DFT results

hexagonal Be₃In [P-6m2, no. 187] by DFT-LDA -> average DOS within approximately ±0.2 eV of the Fermi level 0.275 states/eV per atom
TaWS₂Se₂, sheet by DFT (PBE) -> average DOS within approximately ±0.2 eV of the Fermi level 0.477 states/eV per atom
tetragonal La₂ScTiO₆ [P4/mmm, no. 123] by DFT (PBE) -> average DOS within approximately ±0.2 eV of the Fermi level 0.418 states/eV per atom, spin polarisation near the Fermi level 19.69 %
Fe3GeS4O [P-6m2] by DFT (PBEsol) -> average DOS within approximately ±0.2 eV of the Fermi level 1.110 states/eV per atom, spin polarisation near the Fermi level -48.10 %, largest single-site spin moment (m_max) 3.124 Bohr magnetons
L12 Ni₃Fe by DFT (PBEsol) -> average DOS within approximately ±0.2 eV of the Fermi level 0.757 states/eV per atom, Fermi velocity averaged over the Fermi surface 2.875 10⁵ m/s, spin polarisation near the Fermi level -58.88 %, largest single-site spin moment (m_max) 2.828 Bohr magnetons, direction-averaged Drude plasma frequency 5.903 eV, direction-averaged resistivity scaling figure of merit (ρ_0λ) 8.385 10⁻¹⁶ Ω m²; vs observed: ordered moment = 2.99 μB (Cu3Au type, for Fe, ordered state)
orthorhombic AlMo [Cmmm, no. 65], lattice parameters set to WMo values by rev-vdW-DF2 -> average DOS within approximately ±0.2 eV of the Fermi level 0.465 states/eV per atom
orthorhombic ZrSnSe₄ [Cmmm, no. 65], at 4.5 gigapascals by LAK -> average DOS within approximately ±0.2 eV of the Fermi level 0.095 states/eV per atom
rhombohedral LiTiO₂ [R3m, no. 160] by DFT (PBEsol) -> average DOS within approximately ±0.2 eV of the Fermi level 0.370 states/eV per atom, Fermi velocity averaged over the Fermi surface 4.087 10⁵ m/s
cubic Y₂TiAlO₆ [Fm-3m, no. 225] by DFT (PBEsol) -> average DOS within approximately ±0.2 eV of the Fermi level 0.426 states/eV per atom, spin polarisation near the Fermi level 47.59 %, largest single-site spin moment (m_max) 0.386 Bohr magnetons
HfGeN2 [P4/mmm] by LAK -> average DOS within approximately ±0.2 eV of the Fermi level 0.313 states/eV per atom, Fermi velocity averaged over the Fermi surface 7.398 10⁵ m/s
tetragonal ordered Ta₀.₅Nb₀.₅Ru₃ [P4/mmm, no. 123], ε_[100] = -0.75%, uniaxial by DFT (r2SCAN) -> average DOS within approximately ±0.2 eV of the Fermi level 1.098 states/eV per atom, longitudinal stress in uniaxial tension (+) or compression (−) -1.624 GPa
orthorhombic Ir₃Co₅ [Fmm2, no. 42], -1.2% isotropic strain within the (100) plane by DFT (PBEsol) -> average DOS within approximately ±0.2 eV of the Fermi level 1.134 states/eV per atom, spin polarisation near the Fermi level -5.62 %, largest single-site spin moment (m_max) 1.536 Bohr magnetons, E_strain 5.983 meV atom⁻¹, avg. in-plane stress (+ = tension) -6.625 GPa
hexagonal Hf₃Ru₃As₂P [P-6, no. 174] by DFT (PBEsol) -> average DOS within approximately ±0.2 eV of the Fermi level 0.559 states/eV per atom
tetragonal Cu₂Co₂AsSb [P4mm, no. 99], uniaxial [110] strain of +1.5%, laterally clamped by DFT (PBE) -> average DOS within approximately ±0.2 eV of the Fermi level 0.761 states/eV per atom, spin polarisation near the Fermi level 21.17 %, largest single-site spin moment (m_max) 0.298 Bohr magnetons, E_strain 1.458 meV atom⁻¹, longitudinal stress in uniaxial tension (+) or compression (−) 2.304 GPa
hexagonal ordered Zr₀.₅Hf₀.₅N [P-6m2, no. 187] by TPSS -> average DOS within approximately ±0.2 eV of the Fermi level 0.268 states/eV per atom
monoclinic ZrWGe₂Si₂ [C2, no. 5] by DFT (r2SCAN) -> average DOS within approximately ±0.2 eV of the Fermi level 0.202 states/eV per atom
tetragonal InAl₂ [I4/mmm, no. 139] by DFT (PBEsol) -> average DOS within approximately ±0.2 eV of the Fermi level 0.448 states/eV per atom
monoclinic Hf₂ZrSe₄Te₂ [C2/m, no. 12], +3% isotropic strain within the (100) plane by DFT (PBE) (remark: doubtful) -> average DOS within approximately ±0.2 eV of the Fermi level 0.105 states/eV per atom
Cu3Al [Pmmn], -1% biaxial strain in the (001) plane by DFT (r2SCAN) -> average DOS within approximately ±0.2 eV of the Fermi level 0.301 states/eV per atom, E_strain 2.048 meV atom⁻¹, avg. in-plane stress (+ = tension) -2.621 GPa
orthorhombic LaNiHgSi [Cmmm, no. 65] by DFT (PBEsol) -> average DOS within approximately ±0.2 eV of the Fermi level 0.685 states/eV per atom
hexagonal MoAsBr [P-6m2, no. 187] by DFT (PBE) -> average DOS within approximately ±0.2 eV of the Fermi level 0.938 states/eV per atom
tetragonal ScSbGe₂Te₂ [P4mm, no. 99] by DFT (PBEsol) -> average DOS within approximately ±0.2 eV of the Fermi level 0.483 states/eV per atom
tetragonal Mg₂CrO₄ [I4/mmm, no. 139], lattice parameters set to Cd₂CrO₄ values by DFT (PBE) -> average DOS within approximately ±0.2 eV of the Fermi level 0.297 states/eV per atom, spin polarisation near the Fermi level 92.80 %, largest single-site spin moment (m_max) 1.562 Bohr magnetons
L10 NiCu [P4/mmm], +4.5% biaxial strain in the (100) plane by DFT (PBE) (remark: doubtful) -> average DOS within approximately ±0.2 eV of the Fermi level 1.237 states/eV per atom, avg. in-plane stress (+ = tension) 11.78 GPa